DFT results

We ran SevenNet-0 (machine-learned potential) on CoAgCu6 (space group P4/mmm) (-3% isotropic strain within the (001) plane) and found that its volume is 12 Å³ per atom.
We ran MS2 on wurtzite AlN (space group P63mc) (-1% biaxial strain in the (10-10) plane) and found that its electron effective mass is 0.29 electron masses.
We ran r2SCAN on BaCaZrTiO6 (space group F-43m) (remark: doubtful: it includes the strain energy of another functional's geometry) and found that its formation energy is -3.5 eV per atom.
When Ag2MgHgAs2S6 (space group P1) (uniaxial strain ∥ [100]: +1.5%, transverse dimensions constant) is calculated with PBEsol, the electron effective mass is 0.43 electron masses.
When Rb2ThF6 (space group P-62m) is calculated with PBEsol, the bulk modulus is 45 GPa.
We ran PBE on MoHf2C3 (space group P6_3mc) (under uniaxial strain of +1.5% in the [11-20] direction) and found that its computed band gap is 0.0 eV.
We ran TPSS on CsCl-type VMn (+3.6% [001]/[110] shear strain) (remark: doubtful) and found that its density of states within about 0.2 eV of the Fermi level is 0.318 states/eV per atom.
When In4PAs3 (space group Pmm2) (+1.2% isotropic strain within the (001) plane) is calculated with PBE, the computed band gap is 0.0 eV.
We ran WC on CuBiNF (space group R3m) (on the lattice of CuBiNH) and found that its mean Fermi velocity is 2.120 10⁵ m/s.
We ran rigid-ion Morse (force field) on SnGe2SiO8 (space group P2/m) (remark: without LO-TO splitting) and found that its highest zone-center phonon is 957 cm⁻¹.
We ran PBE+U on CrTeO4F (space group C2/c) and found that its volume is 15 Å³ per atom.
When Ag5CrO4 (space group Pmn2_1) is calculated with PBE+U, the lattice constant a is 9.162 Å, the lattice constant b is 5.885 Å and the lattice constant c is 5.766 Å.